Calculated properties

[LDA] BaMg2P2 in P-3m1: energy of formation = -1.0 eV/atom
[HSE06] Ga2AlP2As in P-3m1: energy of formation = -0.1 eV/atom